## aluminum nitride (AlN), Ca incorporated on the Al sublattice, Δμi = 0 for all elements, relative to the elemental phases
r²SCAN with HSE06 band edges results
remark: not converged with the cell's size; not checked against measurements
defect formation energy at mid-gap: 3.08 eV
lowest-formation-energy charge state at midgap: -1 e